DFT results

CdZnGe2N4 (I-4); DFT (r2SCAN); theoretical density 6.42 g/cm³; formation energy with respect to competing phases 35 meV atom⁻¹
Bi₂Rh₃Sc₂ (P4/mmm); DFT (r2SCAN); theoretical density 9.19 g/cm³; cohesion energy 4.78 eV per atom; DOS at the Fermi level 0.586 per eV per atom